reaction Al(CH3CH(CH2)CH3)Br2* → Al(CH3CH(CH2)CH3)Br* + Br* on Al-terminated D023-ZrAl3(110) by harmonic transition-state theory on optB88-vdW//rev-vdW-DF2 (remark: the same calculation in rev-vdW-DF2 missed its lab check on barriers) → log₁₀ of the forward rate constant kf (s⁻¹) at 200 °C 12.0, log₁₀ of the forward rate constant kf (s⁻¹) at 300 °C 12.1, log₁₀ of the forward rate constant kf (s⁻¹) at 400 °C 12.1, log₁₀(k_−1/s⁻¹), reverse step, per site with θ = 1 for each reacting adsorbate, T = 300 °C 10.9, log10 of the reactive sticking probability at 300 °C 0.0